Calculated properties

HfGeO₄ (Cmmm), (100) slab, d_slab = 6.6 Å / optB86b-vdW (remark: doubtful: it includes the strain energy of another functional's geometry) / surface energy per unit area: 1.0 J m-2
SiPBr (Ima2), sulfur substitutional on bromine (S_{Br}), substituted fraction x = 1/10 / PBE+D4 / net magnetic moment of the simulation cell (spin only): 0.999 μ_B / max. atomic spin moment ms: 0.239 μ_B
orthorhombic ZnGeN2 (Pna21), (010) surface, 12.8 Å film / DFT-PBEsol / conduction band minimum below the vacuum level: 4.4 eV
VCo₂NiSi₂ (P2₁/m), (010) slab, d_slab = 3.5 Å / DFT (r2SCAN) / calculated energy band gap: 0.0 eV